Computed values

(311) twin boundary of NiSi with the MnP structure by LAK + Landauer transport (remark: the same calculation in r2SCAN missed its lab check on pure metals' clean boundaries) => resistance-area product 1.97 fΩ m², 1 − T̄ (T̄ = mean electron transmission probability) 55.2 %, Landauer conductance per unit cross-sectional area 0.2799 ×10¹⁵ S/m²
S* on clean Ir(111), coverage of 0.98 nm⁻² by r2SCAN+rVV10 => shortest S-Ir bond length between adsorbate and surface 2.29 Å
otherwise H-covered Ge(001)-2×1, reaction Si3H8(g) → Si2H5* + SiH3* (dissociative adsorption) at the two atoms of one dimer (bare Ge and bare Ge), 2.56 nm² cell by HSE06-D3(BJ)//r2SCAN+rVV10 with a ωB97M-V cluster correction (remark: r2SCAN+rVV10 missed its lab check on barriers; one fragment hasn't reached its own site) => activation barrier relative to the adsorbed state 0.26 eV, TS energy vs. separated reactants -0.40 eV, overall energy barrier (largest rise from any state to a later one) 0.26 eV
4H-carborundum (space group P63mc, no. 186), Si vacancy adjacent to a F interstitial defect, 4H polytype, charge -2, spin 1/2, on the quasi-cubic site of Si, about Cs symmetry, nucleus: F with 1 C at 1.42 Å, part of the defect, 2.37 Å from the atom with the most spin by r2SCAN on HSE06 geometries (remark: in a test radical the isotropic part was over 25% off the all-electron value) => a_iso(¹⁹F) 126 MHz, ¹⁹F dipolar hyperfine coupling T (A∥ = A_iso + 2T) 64.9 MHz
an adlayer of Cp on Si-terminated CoSi2(111), 1.49 nm² cell by rev-vdW-DF2 => eΦ at an adsorbate coverage of 2.7 per nm² 3.91 eV, mean atoms-in-molecules (Bader) net charge per adsorbate at 2.7 per square nanometre -0.90 e, eΦ at an adsorbate coverage of 4.0 per nm² 4.06 eV, mean atoms-in-molecules (Bader) net charge per adsorbate at 4.0 per square nanometre -0.97 e, eΦ at an adsorbate coverage of 4.7 per nm² 4.06 eV, mean atoms-in-molecules (Bader) net charge per adsorbate at 4.7 per square nanometre -0.92 e
amorphous indium gallium oxide with an atomic In:Ga ratio of 3:1, O atom (bonded to 4 In; 2.75 Å from the defect) at an O vacancy (charge +2; the missing O was bonded to 4 In; nearest metals In at 2.4 Å, In at 2.5 Å, In at 2.6 Å, In at 3.1 Å and In at 3.2 Å) by r2SCAN (remark: such values missed their lab check; a learned potential made the glass; includes a lasting rearrangement of the glass) => electric quadrupole coupling constant C_Q of the O-17 nucleus 3.46 MHz, quadrupolar asymmetry 0.53
neutral C atom interacting with a neutral Mo atom in vacuum, vs. E_cm, classical scattering on the repulsive part of V(r), lowest state found by scalar-relativistic CCSD(T) (remark: not checked against measurements) => transport cross-section σ_tr at E = 100 eV 2.41 Å², transport cross-section σ_tr at E = 300 eV 1.45 Å², transport cross-section σ_tr at E = 1000 eV 0.679 Å², transport cross-section σ_tr at E = 3000 eV 0.297 Å²
one Nb atom on suspended graphene bearing a triple-vacancy defect by HSE06+rVV10 on r2SCAN+rVV10 geometries (remark: the same calculation in r2SCAN+rVV10 missed its lab check) => E_b at the lowest-energy site, relative to the free atom (positive = bound) 9.29 eV, saddle-point energy for passing through, measured from the free-atom limit -9.29 eV, energy at the most stable site relative to an adatom on the pristine sheet -8.09 eV, E_TS for penetration vs. adatom on the pristine sheet -8.09 eV